Simulation summary

the Ruddlesden-Popper phase Sr5Ti4O13 ((001) film clamped to the lattice of SrVO3, space group Ccce) was studied in LDA (remark: not checked against measurements), where its strain energy relative to the unstrained cell equals 191.2 meV per formula unit, its mean of the two in-plane principal stresses (tension taken as positive) equals -6.2 GPa and its externally imposed biaxial lattice strain (tension taken as positive) equals -1.86 %.